With r2SCAN+SOC, we obtain for the neutral La vacancy (VLa) (site 2 of 2) in LaZnSi (space group P6₃/mmc) (36-atom cell, from the pure elements) (remark: doubtful: it includes the strain energy of another functional's geometry) a defect formation enthalpy ΔH_f of 4.22 eV.
Calculations on the neutral Ti vacancy (VTi) (11-fold site) in Ti₅Ge₃ (space group Fmmm) (32-atom cell, Ti-rich) with MACE-MPA-0 (machine-learned potential) yield a defect formation enthalpy ΔH_f of 2.56 eV.